Computed values

PdCs2S2 in Cmc21, #36, -3.6% equibiaxial strain in (100), other strain components zero / GW (G₀W₀@PBE) / calculated Eg (direct): 2.442 eV
C6H3F3 in C2/c, #15 / DFT (LDA) / calculated Eg (direct): 4.608 eV
Y6WS12 in R-3, -2.4% biaxial strain in the (0001) plane / DFT-HSE06 / calculated Eg (direct): 1.486 eV / orientationally averaged effective hole mass (harmonic average): 0.596 m0 / energy difference ΔE with respect to the unstrained lattice: 10.87 meV/atom / ⟨σ∥⟩ (tension positive): -3.092 GPa
zinc-blende CdS in F-43m, +3% uniaxial strain along [110], other dimensions held / DFT-r2SCAN / calculated Eg (direct): 1.426 eV [observed: unstrained CdS (sphalerite, F-43m): band gap 2.42 eV (298 K)]
HP1-SiS2 in P21/c, +1.2% shear strain between [010] and [100] / HSE06+D3 / calculated Eg (direct): 4.529 eV / orientationally averaged effective hole mass (harmonic average): 1.553 m0 / energy difference ΔE with respect to the unstrained lattice: 0.060 meV/atom / τ: 0.065 GPa
TeAsI in P3m1, #156 / sX-LDA / calculated Eg (direct): 1.336 eV
PSeSN3Cl2 in P-1, #2, constrained to the VSeSN3Cl2 lattice / DFT-HSE06 / calculated Eg (direct): 0.988 eV